[optB88-vdW] MgCdO2 (magnesium cadmium oxide) (Pmmn, No. 59): lowest optical phonon at the zone centre (negative if imaginary) = 101.1 cm⁻¹
[DFT-r2SCAN] Mg3S3SeZn (R3m, No. 160), biaxial ε∥ = +1%, (11-20) plane: lowest optical phonon at the zone centre (negative if imaginary) = 44.89 cm⁻¹, mean electronic relative permittivity = 4.287, long-wavelength refractive index (mean over directions) = 2.070
[PET-OMat-S (machine-learned potential)] Co-Pt-Al compound CoPt3Al4 (R3, No. 146): lowest optical phonon at the zone centre (negative if imaginary) = 92.51 cm⁻¹
[DFT-PBEsol] Cu2Ga2Se3S (C2), at 1 GPa: lowest optical phonon at the zone centre (negative if imaginary) = 63.66 cm⁻¹
[DFT-r2SCAN] V-Cr compound V3Cr (P4/mmm, No. 123), lattice parameters set to Ta3Cr values (remark: doubtful): lowest optical phonon at the zone centre (negative if imaginary) = 142.8 cm⁻¹
[DFT-r2SCAN] K2NaIrH6 (potassium sodium iridium hydride) (Fm-3m, No. 225), biaxial ε∥ = -0.8%, (110) plane: lowest optical phonon at the zone centre (negative if imaginary) = 129.1 cm⁻¹, mean electronic relative permittivity = 3.229, long-wavelength refractive index (mean over directions) = 1.797
[DFT-PBEsol] ilmenite-type zinc metastannate, uniaxial [0001] strain of +1.2%: lowest optical phonon at the zone centre (negative if imaginary) = 110.6 cm⁻¹
[r2SCAN+D3(BJ)] BiSbSe2Te (Cm, No. 8): lowest optical phonon at the zone centre (negative if imaginary) = 35.23 cm⁻¹